Crystal  Case  Functional  Remark  Stable charge state at the VBM of amorphous InGaZnO4 [e]  Charge state of lowest formation energy at the conduction band minimum of amorphous InGaZnO4 [e]
oxygen-vacancy–hydrogen complex near the amorphous SiO2/amorphous InGaZnO4 interface (model no. 2)  1.7 Å deep in a-SiO2, measured from interface 1  TASK  one site in one model; shallow levels aren't counted; the passivant doesn't stay bonded at the defect; includes a wider rearrangement of the stack; its depth differs with its charge  3  -1
N on O's site near the interface of amorphous Al2O3 on amorphous InGaZnO4  0.2 Å into the amorphous InGaZnO4 from interface 1  r²SCAN  one site in one model; shallow levels aren't counted; includes a wider rearrangement of the stack  4  -1
V_O with 2 added F near the a-HfO2/a-InGaZnO4 interface  0.0 Å deep in a-HfO2, measured from interface 1  TASK  one site in one model; shallow levels aren't counted; includes a wider rearrangement of the stack  2  0.00